With r2SCAN, we obtain for ordered Mg0.25Zn0.75Se (#121) a density of 4.72 g/cm^3, an energy relative to the most stable decomposition products of 11 meV per atom and an E_coh of 3.02 eV/atom.
With derived from AMSET without the carriers' screening of phonons (r2SCAN's bands fitted to HSE06's, with spin-orbit coupling), and from the phonons' Boltzmann equation (r2SCAN), we obtain for ZrK2Se3 (#36) a peak n-type ZT at 600 K with the lattice thermal conductivity scaled from 300 K of 0.417.
Calculations on Bi3SiS6 (#36) with HSE06 yield a calculated bandgap energy of 0.0 eV.
Calculations on Ba2TeCl2 (P-3m1) with r2SCAN+rVV10 yield an average volume per atom of 37 Å³/atom.
With Boltzmann equation in r2SCAN, we obtain for LaYO4 (#8) a proportion of κL due to wave-like phonon tunnelling at 300 K (Boltzmann equation, r2SCAN) of 2.13 %, a max-to-min anisotropy ratio of the phonon thermal conductivity at 300 K from r²SCAN BTE calculations of 1.36, a smallest principal value of the lattice thermal conductivity tensor at 300 K from the Boltzmann transport equation with r²SCAN of 6.88 W m⁻¹ K⁻¹, a mean relative phonon linewidth at 300 K (BTE, r2SCAN) of 1.91 % and a directionally averaged lattice contribution to the thermal conductivity at 300 K (DFT, r2SCAN) of 8.47 W m⁻¹ K⁻¹.
With PBE0, of the electrons alone, at long wavelengths, we obtain for tricalcium aluminate (#139) a birefringence magnitude of 0.021 and a refractive index of 1.796. In the lab, Ca3Al2O6 (phase not stated) shows a refractive index of 1.71 (at 589 nm, cubic).
Calculations on RbAlSe2O8 (#164) with the static χ⁽²⁾, static, by perturbation theory yield a maximum co-polarised NLO coefficient d in the static limit of 0.00 pm/V and a powder average of the second-order non-linear coefficient d at zero frequency of 0.00 pm/V.
With HSE06, we obtain for AgSnF6 (P-1) (remark: the magnetic order is undecided) a net spin moment of 0.0 μ_B/atom.